First-principles data

formula  case  method  remark  energy relative to the average of the states with one more and one fewer electron (positive means this form is never stable) [eV]
InGaZnO4 in the amorphous phase  O vacancy (charge +1; the missing O was bonded to 2 Ga and 1 Zn; nearest metals Ga at 2.3 Å, Zn at 2.7 Å, Ga at 3.2 Å, Ga at 3.3 Å and Zn at 3.5 Å)  HSE06  not checked against measurements; a learned potential made the glass  0.85